r2SCAN+rVV10 predicts that Mg2LaSb2 (No. 164) has an average volume per atom of 28.8 Å³/atom. r2SCAN meta-GGA predicts that the (310) surface of PtK4Rb4 (No. 87) (remark: perhaps lowered by a distortion) has a surface energy of 0.10 J/m^2. PBE0 gives Mg3Cs4Br4Cl6 (No. 64) a computed direct band gap of 6.31 eV, a computed E_g^SOC of 6.18 eV, a density of 3.32 g/cm3 and an E_compound − E_competing phases of 11 meV per atom. r2SCAN meta-GGA gives Ti7Ge2N10 (No. 164) a formation enthalpy of -1.46 eV/atom.